Crystal; Space group; System; Method; Result; experimental value
InBiF₆; R3̄; -; r²SCAN+rVV10; average volume per atom 15.6 Å3/atom; -
Al₄Zn₇Cd₃Se₁₅; P1; ISPIN = 1; DFT-r2SCAN; "mass density 4.83 g/cm3; crystal binding energy relative to isolated atoms 3.12 eV/atom"; -
Ba₄AsTe₂Br; Cmmm; -; r²SCAN+rVV10; total magnetic moment per atom 0.00 μ_B/atom; -
AgScHfSe2S2; P4122; -; DFT-HSE06; average volume per atom 23.6 Å3/atom; -
(101̄1) Mg₂Ca₇Sb₂Te₆ surface; P3̄m1; -; r²SCAN+rVV10; ionization potential 5.03 eV; -
L12 yttrium trialuminide; Pm3̄m; -; DFT-r2SCAN; "G 70 GPa; Young's modulus of elasticity 165 GPa"; -
NaCl-type lanthanum phosphide; -; -; DFT-r2SCAN; "mass density 5.04 g/cm3; E_hull (compound itself excluded from the hull) -235 meV atom⁻¹; crystal binding energy relative to isolated atoms 5.48 eV/atom"; density = 5.22 g/cm³, cohesive energy = 1050 kJ/mol, or 5.441 eV per atom (heats of formation)
MgSe (magnesium selenide); Cmmm; -; DFT-r2SCAN; average volume per atom 21.9 Å3/atom; -